DFT results

Q: What does PET-OMat-S (machine-learned potential) give for GaAl₂N₃ in P6₃mc, No. 186 (at 8 GPa)?
A: The average volume per atom is 10.6 Å3/atom.

Task: estimate the DFT (LDA) result for Ba₂LaTaO₆ in C2/m, No. 12 (-3% biaxial strain in the (001) plane).
Answer: average volume per atom 15.0 Å3/atom